{"compound": "Mg and Ti co-doped wurtzite AlN (16.7% and 16.7% of cation sites, respectively)", "system": "(0001) film, εxx = εyy = -1%, single SQS cell (Al32Mg8Ti8N48)", "method": "HSE06 on r2SCAN+rVV10 geometries", "remark": "this method missed its lab check", "computed energy gap (counting any defect levels) [eV]": 2.70}
{"compound": "reaction AlH3F(a) → AlH3(a) + F(a) on Al-terminated γ-TiAl(110)", "method": "harmonic transition-state theory on optB88-vdW//rev-vdW-DF2", "remark": "the same calculation in rev-vdW-DF2 missed its lab check on barriers; the barrier may be far too high, as the path may not begin at the reactant's lowest pose", "log10 of the backward rate constant in site⁻¹ s⁻¹ at 300 °C and unit coverages": 10.2}
{"compound": "reactant-side complex along the gas-phase abstraction path from TiBr4 + SiH3 to TiBr3 + SiH3Br", "system": "total electron spin 1/2", "method": "ωB97M-V//ωB97X-D3(BJ)", "remark": "not checked against measurements", "relative enthalpy at 298 K (vs. separated reactants) [kJ mol⁻¹]": -3.3}
{"compound": "Mo(110) (clean surface)", "system": "reaction NH3 → NH2* + H*, 1.12 nm² surface unit cell", "method": "RPBE//r2SCAN+rVV10", "remark": "not checked against measurements", "reaction energy before product desorption, relative to the separated reactants, with the surface annealed [eV]": -1.34}
{"compound": "reaction C6H6* → cyclo[CCHCHCHCHCH]* + H* on Si-terminated TiSi(210) (axes b < c < a)", "method": "r2SCAN+rVV10//rev-vdW-DF2", "remark": "the same calculation in rev-vdW-DF2 missed its lab check", "Ea from the adsorbed reactant [eV]": 1.24, "TS energy vs. gas-phase reactant [eV]": 0.56}
{"compound": "a-InGaZnO (In:Ga:Zn = 2:2:1)", "system": "O atom (bonded to 2 Ga and 2 Zn at 1.87 to 2.12 Å), defect-free, melt-quenched sample 7", "method": "HSE06 on r2SCAN geometries", "remark": "such values missed their lab check; a learned potential made the glass; the sign means little, as η is near 1", "C_Q(¹⁷O) [MHz]": -3.28}
{"compound": "gaseous Co(NO)", "system": "name: nitrosylcobalt", "method": "binary-encounter-Bethe (BEB) theory on Hartree-Fock orbitals with an ωB97M-V threshold", "remark": "not checked against measurements; its ionization threshold is unsure; Hartree-Fock's electronic state may differ from DFT's; a ground state's spin is unsure; spin-contaminated; lacks the spin-orbit correction", "maximum total electron-impact ionization cross section [Å²]": 6.07, "E(σ_max) for electron-impact ionization [eV]": 88}
{"compound": "a-InGaZnO (In:Ga:Zn = 3:1:2)", "system": "O atom (bonded to 2 Ga and 2 Zn; 3.05 Å from the defect) at an O vacancy holding one H (charge -1; as H on metal; the missing O was bonded to 2 In and 1 Ga; nearest metals In at 2.0 Å, In at 2.3 Å, Ga at 2.4 Å, Ga at 3.0 Å and Zn at 3.5 Å)", "method": "LAK on r2SCAN geometries", "remark": "such values missed their lab check; a learned potential made the glass; metals trap two of the electrons, and in HSE06 such forms are almost never as stable as charge +1", "C_Q(¹⁷O) [MHz]": -2.30}
{"compound": "uncovered GaN (10-10) crystal face", "system": "etch step *Ga + *NH2 + HF(g) → *Ga-F + NH3(g) (HF turning NH2 into NH3; once the site has reacted with 2 HF), 0.99 nm² supercell", "method": "r2SCAN+rVV10", "Ga-F distance at the transition state (a bond that the reaction forms) [Å]": 2.07, "N-H distance at the transition state (a bond that the reaction forms) [Å]": 1.32, "scissile F–H bond length in the transition structure [Å]": 1.20, "N-Ga distance at the transition state (a bond that the reaction breaks, shorter of two) [Å]": 2.09, "N-Ga distance at the transition state (a bond that the reaction breaks, longer of two) [Å]": 2.34, "lower bound on the imaginary frequency of the transition state [1/cm]": 864}
{"compound": "Al(N(CH3)2)2Cl adsorbed on Al-terminated θ-CuAl2(001)", "method": "optB88-vdW//rev-vdW-DF2", "remark": "the same calculation in rev-vdW-DF2 missed its lab check", "adsorption energy ΔE_ads (exothermic negative) [eV]": -2.89, "energy of formation from Al(s), CH4(g), NH3(g), HCl(g) and H2(g) [eV]": -1.03}
{"compound": "monoclinic hafnium oxide", "space_group": "P21/c", "system": "P_Hf", "method": "DD-RSH-CAM", "remark": "this method missed its lab check", "(-1/+1) level relative to the valence band maximum [eV]": 3.98, "(-1/+1) level's depth below the conduction band minimum [eV]": 2.81}
{"compound": "gas-phase reaction TiEtCl3 → TiCl3 + Et", "method": "PBE0-D3(BJ)", "Ti-C bond distance to the departing ligand in the reactant complex [Å]": 2.022, "Wiberg-Mayer bond order to the leaving group (total)": 0.94, "inverse compliance constant of the breaking bond [N/m]": 206, "Σq_Bader over the atoms of the leaving ligand, reactant state [e]": -0.29, "De to unrelaxed fragments [kJ mol⁻¹]": 248}
{"compound": "the gas-phase ion-pair formation e⁻ + Ru(EtCp)Me(CO)2 → Ru(EtCp)Me(CO)⁻ + CO⁺ + e⁻", "method": "ωB97M-V//ωB97X-D3(BJ)", "remark": "not checked against measurements", "thermochemical threshold Eth(0 K) [eV]": 14.87}
{"compound": "gas-phase dissociative electron attachment e⁻ + GeH3(NHtBu) → GeH3⁻ + NHtBu", "method": "ωB97M-V//ωB97X-D3(BJ)", "remark": "not checked against measurements", "thermochemical threshold Eth(0 K) [eV]": 1.65}
{"compound": "a-InGaO (In:Ga = 2:1)", "system": "O atom (bonded to 4 In; 3.19 Å from the defect) at an O vacancy holding two H (charge 0; as two H on metals; the missing O was bonded to 4 In; nearest metals In at 2.1 Å, In at 2.2 Å, In at 2.6 Å, In at 2.6 Å and In at 3.5 Å)", "method": "DFT-r2SCAN", "remark": "such values missed their lab check; a learned potential made the glass", "C_Q(¹⁷O) [MHz]": 2.60, "asymmetry parameter of the nuclear quadrupole interaction": 0.39}
{"compound": "pristine am-Al2O3 surface", "system": "C atom (in C2H6Al; bonded to 3 H and Al) of reacted AlMe3 (split into C2H6Al (on Al and O) and CH3 (on Al)), coverage = 0.90/nm2", "method": "r2SCAN+rVV10", "remark": "one small patch, and a learned potential made the glass; other products may be lower", "bond length d(C-H) [Å]": 1.09, "bond length d(C-Al) [Å]": 1.93, "height above the topmost non-hydrogen atom of the adsorbate-free surface [Å]": 2.7}
{"compound": "hexagonal La2O3", "space_group": "P-3m1", "system": "Ge on La's site, in its lowest form at each charge", "method": "DFT-HSE06", "remark": "not checked against measurements", "ΔE^f (q = +1, EF = Ev, hydrostatic, ΔV/V0 = -1.5%) [meV]": 4, "ΔE^f (q = +1, EF = Ev, hydrostatic, ΔV/V0 = +1.5%) [meV]": -22, "formation energy at -2% (001) biaxial strain relative to the unstrained crystal, charge state +1, Fermi level at the valence band maximum [meV]": -433, "formation energy at +2% (001) biaxial strain relative to the unstrained crystal, charge state +1, Fermi level at the valence band maximum [meV]": 358, "change in defect formation energy at -1% strain under uniaxial stress along [100] for charge state +1, most favorable orientation, Fermi level at the VBM [meV]": -3, "change in defect formation energy at +1% strain under uniaxial stress along [100] for charge state +1, most favorable orientation, Fermi level at the VBM [meV]": 43}
{"compound": "Ni(ads) on the CsCl-type NiAl(211) surface (Al/Ni termination)", "system": "unreconstructed surface", "method": "r2SCAN + transition-state theory with r2SCAN vibrations", "remark": "this method missed its lab check on pure metals' adatoms; its lowest form is Ni on Al's site plus Al adatom; uses lower magnetic states in which it wasn't relaxed", "log10 of the defect diffusion coefficient along [01-1] in cm²/s at 300 °C": -12.6, "log10 of the surface diffusion coefficient for mass transport times layer thickness, δD_s in cm³/s, at 100 °C along [01-1] for the stoichiometric crystal": -33.6, "log10 of the surface diffusion coefficient for mass transport times layer thickness, δD_s in cm³/s, at 300 °C along [01-1] for the stoichiometric crystal": -25.3, "log10 of the surface diffusion coefficient for mass transport times layer thickness, δD_s in cm³/s, at 400 °C along [01-1] for the stoichiometric crystal": -23.0}
{"compound": "InGaZnO4 in a low-density amorphous state at 5.24 g/cm³", "system": "O atom (bonded to 2 In and 2 Zn; to 2 In, 1 Ga and 1 Zn without the defect; 3.61 Å from the defect) at an O vacancy (charge 0; the missing O was bonded to 2 Ga and 1 Zn; nearest metals Zn at 1.5 Å, Ga at 1.5 Å, Ga at 2.6 Å, In at 3.3 Å and In at 3.8 Å)", "method": "DFT-r2SCAN", "remark": "such values missed their lab check; a learned potential made the glass; includes a lasting rearrangement of the glass", "C_Q(¹⁷O) [MHz]": 2.93, "asymmetry parameter of the nuclear quadrupole interaction": 0.43}
{"compound": "a-InGaZnO (In:Ga:Zn = 1:3:2)", "system": "O atom (bonded to 1 In, 1 Ga and 2 Zn; 3.03 Å from the defect) at an O vacancy holding one H (charge -1; as H on metal; the missing O was bonded to 2 In and 1 Ga; nearest metals In at 1.4 Å, In at 1.8 Å, Ga at 2.3 Å, Zn at 3.4 Å and Zn at 3.4 Å)", "method": "DFT-r2SCAN", "remark": "not checked against measurements; a learned potential made the glass; metals trap two of the electrons, and in HSE06 such forms are almost never as stable as charge +1; without the cell's charged background, about 0.2 eV higher per unit of positive charge; with the core hole its sign may differ", "initial-state O 1s core-level shift (CLS) from the mean O binding energy in the defect-free film [eV]": 0.18, "defect-induced initial-state shift in the O 1s binding energy of the same atom [eV]": -0.07}
{"compound": "r-TiO2 (rutile phase)", "system": "(100) film at +2% biaxial strain, space group Pnn2", "method": "r2SCAN+rVV10", "remark": "not checked against measurements", "computed energy gap [eV]": 2.26}
{"compound": "layered hexagonal (held flat) GaN with Ge on 18.8% of the cation sites and compensating vacancies on 6.25% of the cation sites", "system": "stress-free, one quasi-random Ga36Ge9N48 cell", "method": "r2SCAN+rVV10", "Ga effective coordination number": 3.6, "mean bond length at Ga sites [Å]": 1.935, "Ge effective coordination number": 3.8, "mean bond length at Ge sites [Å]": 1.874, "N effective coordination number": 3.5, "mean bond length at N sites [Å]": 1.923}
{"compound": "unimolecular decomposition GeCl2(CO)⁻ → Cl + GeCl(CO)⁻ in vacuum", "method": "ωB97M-V//ωB97X-D3(BJ)", "remark": "not checked against measurements", "energy change on dissociation at 0 K [eV]": 3.70}
{"compound": "amorphous SiO2 surface with an OH density of 4.1 nm⁻²", "system": "inhibitor layer of hexamethyldisilazane (bound by SiMe3(NHSiMe3) + H* → SiC3H9* + SiC3H11N), 1.45 nm² surface unit cell", "method": "HSE06-D3(BJ)//r2SCAN+rVV10", "remark": "r2SCAN+rVV10 missed its lab check on layers' densities and losses; one patch of a glass that a learned potential made; the slab has a lower form", "saturation coverage, until sites run out or further molecules gain over 0.5 eV less than the first [molecules per nm²]": 2.8}
{"compound": "gaseous SiF4(CO)", "method": "PBE0-D3(BJ)", "dipole moment μ [D]": 0.48, "E_HOMO [eV]": -10.97, "computed energy difference between the LUMO and the HOMO [eV]": 10.06, "zero-point vibrational energy [kJ mol⁻¹]": 48.3, "standard molar entropy at 298 K [J/(mol K)]": 385, "harmonic vibrational frequency of the most intense IR band [1/cm]": 1027}
{"compound": "beta-silicon nitride", "system": "diffusion of interstitial Pt, path: the lowest for long-range travel along one line, charge 0", "method": "DFT-PBEsol", "remark": "not checked against measurements", "migration energy [eV]": 0.48, "ΔVm (> 0 if the migration barrier rises under compression) [Å^3]": -0.4, "rate of change of the diffusion barrier with equibiaxial tensile strain in the (001) plane [meV/%]": -17, "lowest (signed) strain coefficient of the migration energy among orientations, under uniaxial tension along [100] [meV/%]": -106, "largest (most positive) strain coefficient of the migration energy among orientations, under uniaxial tension along [100] [meV/%]": 69}
{"compound": "SiH3SiH2SiH2/Mo3Si(110) (Si-terminated)", "method": "optB88-vdW//rev-vdW-DF2", "remark": "the same calculation in rev-vdW-DF2 missed its lab check; an adsorbate has partly split", "formation energy ΔEf with respect to gaseous SiH4 and H2 [eV]": -1.69}
{"compound": "EtI adsorbed on bare Ru(0001)", "system": "molecular adsorbate, areal density 0.99 nm⁻²", "method": "vdW-DF2", "remark": "at best metastable, as a reacted form is lower in r2SCAN+rVV10", "shortest bond from adsorbate I to surface Ru [Å]": 2.87}
{"compound": "gas-phase reaction TiF4(NH3)⁻ → TiF4⁻ + NH3", "method": "ωB97M-V//ωB97X-D3(BJ)", "remark": "not checked against measurements", "energy change on dissociation at 0 K [eV]": 0.23}
{"compound": "C-substituted HfO2 (monoclinic, P21/c) with a C cation fraction of 3.12%", "system": "stress-free, Hf31CO64 SQS supercell, one configuration", "method": "r2SCAN+rVV10", "remark": "not checked against measurements", "E − E_Pca2_1 [meV per formula unit]": -45.9}
{"compound": "OH-covered Cu2O(100) (5.6 bridging OH per nm²), a model for native Cu oxide", "system": "reaction HfCl4 → HfCl3* + Cl* at a full inhibitor layer of aniline (bound by aniline + OH* → C6H6N* + H2O; 4.2 per nm²), less one molecule per cell,, 1.43 nm² supercell, gas pressure 10 Pa", "method": "transition-state theory on rev-vdW-DF2//r2SCAN+rVV10", "remark": "not checked against measurements; a lower path may exist; from a constrained structure, not a true saddle; the top may be a constrained point on the way into the layer; with estimated vibrations", "Arrhenius activation energy Ea with the adsorbed state as initial state, T = 250 °C [eV]": 0.64, "base-10 logarithm of the unimolecular rate constant from the adsorbed state in s⁻¹ at 250 °C": 7.3, "log10 of the back-reaction rate constant in s⁻¹ at 250 °C": 1.6, "log10 of the forward rate per site in s⁻¹ at 250 °C, ignoring the reverse reaction": 3.0}
{"compound": "cassiterite (tin dioxide)", "system": "N_O", "method": "DFT-HSE06", "remark": "not checked against measurements", "E_ZPL (hole capture, initial charge -1) [eV]": 2.48, "Franck-Condon shift dFC for capture of a hole by a center of charge -1 [eV]": 1.03, "mean phonon energy ħω for hole capture at q = -1 [meV]": 57, "S (Huang–Rhys, lower bound) for h⁺ capture at q = -1": 18.2, "classical activation barrier to radiationless hole capture at a centre of charge -1 [eV]": 0.51, "emission peak energy for radiative hole capture in charge state -1 [eV]": 1.45}